DFT results

Crystal & Space group & Method & Result \\
\hline
C14H15N3O4S & P-1 & r²SCAN+rVV10 & electron effective mass 26.00 m_0 \\
NbCoAuZn & P4mm & r²SCAN & colour parameter L* 79; colour parameter a* -2; yellowness (b*) 8; metric chroma C*ab 8 \\
KGe2VCl8 & P-1 & r²SCAN+U+rVV10 & 3p orbital population per K atom (occupied states) 6.0; mean energy of the filled potassium 3p states measured from the valence band edge -12.62 eV; 4s orbital population per Ge atom (occupied states) 1.9; mean energy of the filled germanium 4s states measured from the valence band edge -5.80 eV; 4p orbital population per Ge atom (occupied states) 1.5; 3d orbital population per V atom (occupied states) 3.4 \\
Y3ReC3 & Cmcm & r²SCAN & 4d orbital population per Y atom (occupied states) 1.9; 5d orbital population per Re atom (occupied states) 5.6; 2p orbital population per C atom (occupied states) 3.3; occupied C 2p band center relative to the Fermi level -3.04 eV \\
MgTi2O5 & C2/c & r²SCAN & minimum Ti–O interatomic distance 1.81 Å; minimum Mg–O interatomic distance 2.07 Å \\
Zr3Ir2PdAl3 & P-62m & r²SCAN & D(EF) 0.41 per eV per atom \\
Pd6Cu5Si & Cmmm & r²SCAN & heat of formation -0.3 eV/atom \\
C6H18N4O6 & P21/c & r²SCAN+rVV10 shifted to the HSE06 gap & refractive index nb at 589 nm 1.54; refractive index approximately perpendicular to (001) at a wavelength of 589 nm 1.59; 589 nm refractive index along an indicatrix axis inclined at 8° to a 1.64 \\